According to r²SCAN, CaLaPt (space group F-43m) has a formation enthalpy of -0.81 eV/atom.

At the r2SCAN+rVV10 level, CrSiTe3 (space group R-3) shows a formation enthalpy of -0.33 eV/atom.

According to r2SCAN+U, a configurationally random alloy of YTiₓMn₁₋ₓO₃ (x = 0.5) (space group No. 62) has a formation enthalpy of -3.38 eV/atom.

According to r²SCAN, monoclinic CoTi₄S₈ (space group No. 12) has a formation enthalpy of -1.43 eV/atom.